Crystal  Space group  System  Theory  Remark  Result
GaAl3As4  R3m  -1% biaxial strain in the (0001) plane  CHGNet 0.3.0 (machine-learned potential)  -  strain energy 0.785 meV atom⁻¹; mean in-plane stress (negative in compression) -0.598 GPa
Mn4FePtCo4  P4mm  -  HISS  -  mean density of states in a window of roughly ±0.2 eV centred on EF 0.408 states/eV per atom; spin polarization near the Fermi level -39.48 %; largest on-site spin moment 4.173 μB
Li8ZrSnO8  Amm2  -  evGW@r2SCAN  -  theoretical energy band gap 6.6 eV
Al4Se4TeS  Pmm2  +1.5% biaxial strain in the (100) plane  r2SCAN meta-GGA  -  cell parameter a 7.102 Å; b-axis lattice constant 7.246 Å; unit cell dimension c 11.18 Å; density ρ 3.369 g/cc; mean NN distance 2.377 Å; shortest center-to-vertex distance in the Al coordination polyhedron 2.219 Å
AgHgSI  Pmma  +0.8% biaxial strain in the (001) plane  WC  -  me* 0.24 mₑ
Ca3STe2  P-3m1  -  DFT (PBEsol)  -  theoretical Eg (direct) 2.220 eV
LiAg3  Pm-3m  -  r2SCAN meta-GGA  doubtful  mean density of states in a window of roughly ±0.2 eV centred on EF 0.274 states/eV per atom
HfTiSi  P4/nmm  -  r2SCAN+rVV10  doubtful: it includes the strain energy of another functional's geometry  formation energy -0.4 eV/atom
AgPd5Cd2  I4/mmm  -  DFT (PBEsol)  -  mean density of states in a window of roughly ±0.2 eV centred on EF 0.633 states/eV per atom
In5Ga3Se7S  P3m1  +2.4% biaxial strain in the (0001) plane  HSE06+D3  -  atomic volume 29 Å3/atom
C4Br4S3  P-1  +0.75% biaxial strain in the (010) plane  r2SCAN+D3(BJ)-ATM  -  theoretical Eg (direct) 1.643 eV
ZrCo2NiSi5  P3m1  -  MACE-MPA-0 (machine-learned potential)  -  formation energy -0.5 eV/atom
Ge2SSeTe2  P2  -  HSE06 hybrid DFT  -  theoretical Eg (direct) 1.102 eV; median of the optical transition energies 4.435 eV
Sb4O2S2TeSe  P-1  P-1 order with 67% unlike pairs  LC-ωPBE  doubtful: it includes the strain energy of another functional's geometry  energy difference ΔE with respect to the Cm ordered configuration 5.642 meV atom⁻¹
ScVO3  Pnma  +1% uniaxial strain along [010]  HSE06 hybrid DFT  -  largest on-site spin moment 1.616 μB
NaPuCO5  P63/mmc  +2.4% biaxial strain in the (11-20) plane  r2SCAN meta-GGA  -  theoretical energy band gap 2.0 eV